HSE06 ΔSCF predicts that a Zr atom (bonded to 4 O at 1.96 to 2.12 Å; 2.0 Å from the defect's centre; 0.7 Å into the amorphous ZrO2 from the interface) at an O vacancy (charge 0; 1.1 Å into the amorphous Al2O3 from the interface) in a stack of non-crystalline ZrO2 layer over a non-crystalline Al2O3 underlayer (remark: atoms' shifts narrowly missed their lab check; one small model of the interface) has a core-level Zr 3d binding-energy shift (relative to the same atom without the defect) of -0.81 eV.

DFT-r2SCAN predicts that an O atom (bonded to 1 In, 1 Ga and 2 Zn; 3.26 Å from the defect) at interstitial H (charge -1; as a hydroxyl; nearest metals Zn at 2.6 Å, Zn at 2.6 Å, Zn at 2.6 Å, Ga at 2.6 Å and Zn at 2.8 Å) in amorphous In-Ga-Zn oxide (In:Ga:Zn = 1:3:6) (remark: not checked against measurements; a learned potential made the glass; it may ionize in a larger cell; metals trap two of the electrons, and in HSE06 such forms are almost never as stable as charge +1; includes a lasting rearrangement of the glass; without the cell's charged background, about 0.2 eV higher per unit of positive charge; with the core hole its sign may differ) has an initial-state O 1s binding-energy shift (relative to its element's mean in the defect-free film) of 0.02 eV and an initial-state O 1s binding-energy shift (relative to the same atom without the defect) of -0.26 eV.

harmonic transition-state theory on r²SCAN+rVV10//rev-vdW-DF2 gives the reaction Ni(Me-amd)* → Ni* + Me-amd* on Si-terminated NiSi2(111) precovered with 5.2 Cl per nm² (1.15 nm² cell, Me-amd: N,N'-dimethylacetamidinate) (remark: the same calculation in rev-vdW-DF2 missed its lab check on clean surfaces' barriers) a log10 of the forward rate constant in s⁻¹ (200 °C) of -5.4, a log10 of the forward rate constant in s⁻¹ (300 °C) of -2.2, a log10 of the forward rate constant in s⁻¹ (400 °C) of 0.0 and a log10 of the backward rate constant in s⁻¹ (300 °C, per site at unit coverages) of -3.9.

LAK on r²SCAN geometries gives an O atom (bonded to 1 Ga and 2 Zn; 2.47 Å from the defect) at an O vacancy holding one H (charge -1; as H on metal; the missing O was bonded to 2 Ga and 2 Zn; nearest metals Ga at 1.1 Å, Ga at 1.7 Å, Zn at 2.3 Å, Zn at 2.4 Å and Zn at 3.5 Å) in amorphous ternary oxide containing gallium and zinc in a mole ratio of 1 to 1 (remark: such values missed their lab check; a learned potential made the glass; metals trap two of the electrons) a quadrupole coupling C_Q of ¹⁷O of 4.10 MHz.

DFT-HSE06 predicts that a vacancy of Be in wurtzite BeO (space group P63mc) (net spin 3 μB at charge +1 and 2 μB at charge 0) (remark: the carrier changes its orbital on the way; such barriers missed their lab check, and real ones can be far lower) has a Marcus capture barrier (hole capture at charge 0) of 0.01 eV.

DFT-PBEsol gives a 6-atom rhenium nucleus on the clean GaN(10-10) surface (most stable structure located, not reacted with the substrate) (remark: the same calculation in r2SCAN+rVV10 missed its lab check; a larger cell may hold a lower, longer shape; rests on an intact structure that is metastable against reacting with the surface; the program warned about an electronic state; the flat form isn't level) an energy to detach one atom as an isolated adatom of 3.88 eV.

DFT-HSE06 gives Ca_Ga in GaInO4Zn (space group R3m, #160) a distance from the Ca atom to its nearest neighbour, O (charge +1) of 2.15 Å and a displacement of the Ca atom from the lattice site (charge +1) of 0.22 Å.

HSE06 on r²SCAN geometries gives an O atom (bonded to 3 In and 1 Zn; 2.91 Å from the defect) at an O vacancy holding one H (charge +1; as H on metal; the missing O was bonded to 3 In and 1 Zn; nearest metals In at 2.1 Å, In at 2.2 Å, In at 2.5 Å, Zn at 2.7 Å and In at 3.6 Å) in amorphous ternary oxide containing indium and zinc in a mole ratio of 2 to 1 (remark: such values missed their lab check; a learned potential made the glass; includes a lasting rearrangement of the glass; the sign means little, as η is near 1) a quadrupole coupling C_Q of ¹⁷O of -2.63 MHz.